r²SCAN gives the Nb–Ca complex (NbHf–CaHf) in monoclinic HfO₂ (charge state -1) (remark: such values missed their lab check) an initial-state O 1s core-level binding energy shift relative to the pristine crystal for an atom 1.3 Å from the defect center of -0.08 eV, an initial-state O 1s core-level binding energy shift relative to the pristine crystal for an atom 1.4 Å from the defect center of 0.27 eV, an initial-state O 1s core-level binding energy shift relative to the pristine crystal for an atom 2.4 Å from the defect center of 0.43 eV, an initial-state O 1s core-level binding energy shift relative to the pristine crystal for an atom 2.6 Å from the defect center of -0.88 eV, an initial-state O 1s core-level binding energy shift relative to the pristine crystal for an atom 2.7 Å from the defect center of -0.18 eV and an initial-state O 1s core-level binding energy shift relative to the pristine crystal for an atom 2.8 Å from the defect center of -0.48 eV.